Simulation summary

| compound | space group | theory | result |
|---|---|---|---|
| CaCu10Ni2 | No. 69 | r2SCAN | Ca 3d contribution to N(EF) in states per eV per Ca atom 0.23; Ni 3d contribution to N(EF) in states per eV per Ni atom 0.76; Cu 3d contribution to N(EF) in states per eV per Cu atom 0.10 |
| La5PdIn4 | P4/mmm | r2SCAN | R at λ = 450 nm 54 %; R at λ = 550 nm 60 %; R at λ = 633 nm 59 %; R at λ = 650 nm 59 % |
| Cl2Fr2I2Pb | No. 139 | r2SCAN+rVV10 | DOS effective mass md* of the conduction band 0.80 m₀; conduction-band effective DOS at room temperature 1.8e+19 cm^-3; gap to the next-higher conduction band 0.00 eV; hole effective mass 0.64 m₀; effective hole mass for density of states calculations 1.4 m₀; NV (300 K) 4.1e+19 cm^-3 |
| Ag5Ga | No. 12 | r2SCAN | resistivity–mean free path product along the worst axis 11.2 ×10⁻¹⁶ Ω m² |
| ZnCr2(SeO3)4 | Pc | HSE06 | calculated lowest direct bandgap 4.03 eV |
| KHS2O7 | P21/c | r2SCAN | average volume of potassium atoms by Bader partitioning 20.0 Å^3; average volume of hydrogen atoms by Bader partitioning 1.3 Å^3; average volume of sulfur atoms by Bader partitioning 3.8 Å^3; average volume of oxygen atoms by Bader partitioning 17.2 Å^3 |
| AgCs3Se2 | No. 167 | r2SCAN+rVV10 | effective mass of electrons 0.39 m₀ |
| MgRu2Sb | No. 225 | r2SCAN | average volume of magnesium atoms by Bader partitioning 4.9 Å^3; average volume of ruthenium atoms by Bader partitioning 19.3 Å^3; average volume of antimony atoms by Bader partitioning 17.6 Å^3 |